Computed values

Task: estimate the HSE06+D3(BJ) result for a 2D form of TaWReS6 (No. 8) (3 layers).
Answer: theoretical minimum direct band gap 1.794 eV

Task: estimate the HISS result for the (11-20) surface of InGaO2 (R-3m) (9.0 Å film) (remark: doubtful).
Answer: theoretical minimum direct band gap 1.194 eV

Q: What does HSE give for the (100) surface of PbCd4Te5 (Imm2) (4.6 Å film)?
A: The theoretical minimum direct band gap is 2.750 eV.

Task: estimate the r2SCAN+SOC result for Cu2CdSiS4 (100) (No. 121) (10.8 Å film).
Answer: theoretical minimum direct band gap 1.227 eV
In the lab, bulk Cu2CdSiS4 (orthorhombic, Pmn21) shows a band gap of 2.45 eV.

Task: estimate the HSE result for La2PdNiSb2 (11-20) (No. 187) (6.7 Å film).
Answer: theoretical minimum direct band gap 0.624 eV

Q: What does N12-SX give for the (001) surface of SrLa2SnO6 (P21/c) (6.0 Å film)?
A: The theoretical minimum direct band gap is 3.895 eV.

Q: What does HISS give for GeO2 (001) (No. 12) (15.1 Å film)?
A: The theoretical minimum direct band gap is 5.769 eV.
When bulk GeO2 (rutile, P42/mnm) is measured, the band gap is 4.68 eV.

Q: What does HSEsol give for the (11-20) surface of Ga5N2PAs2 (R3m) (7.3 Å film)?
A: The theoretical minimum direct band gap is 1.634 eV.

Q: What does HISS give for a slab cut parallel to the (110) plane of Pb3SnSe4 (about 12 Å thick ({100} on the underlying cubic axes))?
A: The theoretical minimum direct band gap is 1.290 eV.

Task: estimate the r²SCAN result for the (11-20) surface of MgCd3Se3Te (P3m1) (10.9 Å film).
Answer: theoretical minimum direct band gap 1.799 eV

Q: What does HISS give for a sheet of ScPS4 (P-1) (1 layer)?
A: The theoretical minimum direct band gap is 3.664 eV and the orientationally averaged effective hole mass (harmonic average) is 1.456 m₀.

Task: estimate the DFT-LDA result for KScSe2 (11-20) (No. 166) (3.9 Å film).
Answer: theoretical minimum direct band gap 2.248 eV

Task: estimate the DFT-LDA result for RhAsS (010) (No. 29) (5.8 Å film).
Answer: theoretical minimum direct band gap 0.281 eV

Q: What does HSE give for BaSr3S4 (110) (No. 123) (15.2 Å film)?
A: The theoretical minimum direct band gap is 3.266 eV.

Q: What does HSE give for InGa2P3 (100) (No. 12) (17.9 Å film)?
A: The theoretical minimum direct band gap is 1.328 eV.

Task: estimate the HISS+SOC result for a 2D form of Cd2SnBr6 (No. 12) (2 layers).
Answer: theoretical minimum direct band gap 3.823 eV